Compound  Symmetry  Theory  Volume [A^3/atom]
CdGaAlTe4  C2221  r2SCAN+rVV10  33.0
Cs₂ThTeO₆  Fm3̄m  DFT (r2SCAN)  16.1
Ni₃Fe₃Se₅S₃  Pm  DFT (r2SCAN)  17.4
V₂NiAl₇  I4/mmm  DFT (r2SCAN)  13.9
BaLaScO₄  P4/nmm  DFT (r2SCAN)  15.9
CaSeO₃  P4₁  DFT (r2SCAN)  14.1
Ce₂Ni₃Si₅  Ibam  DFT (r2SCAN)  15.6
LiCoN  Pmma  DFT (r2SCAN)  10.7